α-cristobalite SiO₂ (101) with silanol number αOH = 4.9 nm⁻² (single silanols), Hf atom (in Cl2HHfSe; bonded to 2 Cl and Se, and to 2 O of the surface) of the adsorbed product of the step O-HfCl3* + H2Se → O-HfCl2(SeH)* + HCl (earlier: HfCl4 binds at O-H and loses Cl as HCl), surface coverage 0.61 nm⁻² by PBEsol ΔSCF on r²SCAN+rVV10 geometries (remark: not checked against measurements; the product may have lower forms; less sure for a transition metal in a compound) => Hf 4f7/2 binding energy shift relative to Hf bonded to 4 Cl in gas-phase HfCl₄ -1.34 eV
hydroxylated m-HfO₂(1̄11) slab with 2.3 singly coordinated and 2.3 bridge-bonded OH groups per nm² of surface, surface Hf atom (bonded to 6 O, and to Cl of the adsorbate; 1.8 Å below the adsorbate-free surface's top heavy atom; one of 3 alike) beside reacted HfCl4 (split into Cl3Hf (on Hf and O) and Cl (on Hf)), surface coverage 0.76 nm⁻² by r²SCAN ΔSCF on r²SCAN+rVV10 geometries (remark: its lab check passed, but had no case like this; other products may be lower; less sure for a transition metal in a compound) => binding energy offset of the hafnium 4f7/2 photoemission peak from the substrate's own peak 0.10 eV, Hf 4f7/2 initial-state shift vs. the substrate line 0.08 eV, Hf 4f7/2 final-state shift vs. the substrate line 0.02 eV